Computed values

At the DFT-r2SCAN level, a Zn atom (bonded to 5 O; 2.55 Å from the defect) at interstitial H (charge -1; as a hydroxyl; nearest metals Zn at 2.4 Å, Ga at 2.4 Å, Ga at 2.4 Å, Zn at 2.5 Å and Ga at 2.6 Å) in amorphous Ga-Zn oxide (Ga:Zn = 2:1) (remark: such values missed their lab check; a learned potential made the glass; metals trap two of the electrons; includes a lasting rearrangement of the glass) shows a quadrupole coupling C_Q of ⁶⁷Zn of 10.2 MHz and a field-gradient asymmetry η of 0.76.
According to RPBE on r2SCAN geometries, solute Fe atoms in TaN (P-62m, No. 189) (rich limits set by the pure elements or spontaneous vacancies, ignoring other compounds) (remark: the same calculation in r2SCAN missed its lab check; may not be converged with the cell's size; this route is in doubt) has an equilibrium activation energy of diffusion by Ta vacancies, from its most stable site (Ta-rich) of 5.80 eV and an equilibrium activation energy of diffusion by Ta vacancies, from its most stable site (N-rich) of 3.84 eV.
At the HSE06 on r2SCAN geometries level, a Zn atom (bonded to 4 O; 3.63 Å from the defect) at an O vacancy holding one H (charge +1; as H on metal; the missing O was bonded to 1 In and 2 Zn; nearest metals Zn at 1.7 Å, Zn at 1.9 Å, In at 2.2 Å, Zn at 3.3 Å and Zn at 3.5 Å) in a-In-Zn-O (cation ratio In:Zn = 1:1) (remark: such values missed their lab check; a learned potential made the glass) shows a quadrupole coupling C_Q of ⁶⁷Zn of -15.4 MHz.
According to transition-state theory on ωB97M-V//r2SCAN+rVV10, the ligand transfer F* + HBr → Br* + HF, which hands Br to a top Li atom (originally bonded to 5 F) on LiF (100) surface (1.18 nm² cell) (remark: r2SCAN+rVV10 missed its lab check on barriers; a lower path may exist; the saddle may be that of another motion) has a log10 of the rate of crossing the barrier in s⁻¹ (from the gas at 1 Torr, per free site, 150 °C) of -4.7, a log10 of the rate of crossing the barrier in s⁻¹ (from the gas at 1 Torr, per free site, 250 °C) of -3.2, a log10 of the rate of crossing the barrier in s⁻¹ (from the gas at 1 Torr, per free site, 350 °C) of -2.2, a log10 of the rate constant of crossing the barrier in s⁻¹ (from the adsorbed state, 150 °C) of 3.1, a log10 of the rate constant of crossing the barrier in s⁻¹ (from the adsorbed state, 250 °C) of 4.9 and a log10 of the rate constant of crossing the barrier in s⁻¹ (from the adsorbed state, 350 °C) of 6.2.